## Sn3RuLa (space group I4mm, #107)
r2SCAN meta-GGA results
dNN(Ru–Sn): 2.51 angstrom
dNN(La–Sn): 3.44 angstrom

## Tl2PF6Cl (space group R-3m, #166)
r2SCAN meta-GGA results
dNN(P–F): 1.62 angstrom
dNN(Tl–F): 3.02 angstrom
dNN(Tl–Cl): 3.34 angstrom

## barium zinc oxysulfide (space group Pca21, #29)
r2SCAN meta-GGA results
dNN(Zn–O): 1.98 angstrom
dNN(Zn–S): 2.37 angstrom
dNN(Ba–O): 2.69 angstrom

## CuTlRb2F6 (space group Fm-3m, #225)
r2SCAN meta-GGA results
dNN(Cu–F): 1.98 angstrom
dNN(Tl–F): 2.39 angstrom
dNN(Rb–F): 3.10 angstrom

## C26H26Br2CuN6O2S2 (space group P-1, #2)
r2SCAN+rVV10 results
dNN(N–Cu): 1.99 angstrom
dNN(H–Br): 2.26 angstrom

## Cs2ReBrCl5 (space group I4mm)
r2SCAN+rVV10 results
dNN(Re–Cl): 2.37 angstrom
dNN(Re–Br): 2.52 angstrom
dNN(Cs–Cl): 3.62 angstrom

## Rb4FeSe4 (space group P42/nmc)
r2SCAN+rVV10 results
dNN(Fe–Se): 2.34 angstrom
dNN(Rb–Se): 3.47 angstrom

## Ge2OBr2 (space group C2/m)
r2SCAN+rVV10 results
dNN(Ge–O): 1.91 angstrom
dNN(Ge–Br): 2.55 angstrom